First-principles data

r2SCAN predicts that the (100) face of TiNb4In (Cmmm) has a workfunction of 4.45 eV. r2SCAN gives Zr8O3N (P2/m) a modulus of rigidity (G) of 99 GPa and a Young's modulus of 248 GPa. r²SCAN+U gives CeMnTeO6 (P-31c) a calculated smallest direct gap of 0.34 eV. PBEsol gives BaAg4Al6 (P-6m2) an e-ph-limited resistivity at room temperature, minimised over current direction of 11.09 uOhm cm, an electrical resistivity anisotropy ratio (max/min) of 2.22, a ρ_ph(77 K) from Ziman's resistivity formula of 2.74 uOhm cm, a relative temperature coefficient of the electron-phonon resistivity, d(ln ρ)/dT, at room temperature of 0.366 % per K, an electron momentum relaxation time at room temperature (Drude model) of 14.5 fs and a PBEsol plasma energy of 4.39 eV.